Simulation summary

crystal; symmetry; system; method; remark; bulk modulus [GPa]
fluorite-type platinum dialuminide; -; -; MACE-MPA-0 (machine-learned potential); -; 117
ordered Cr4In0.5Ga0.5; P4/m, tetragonal; superlattice with 1/1 periodicity; PET-OMat-S (machine-learned potential); not the ground state; 190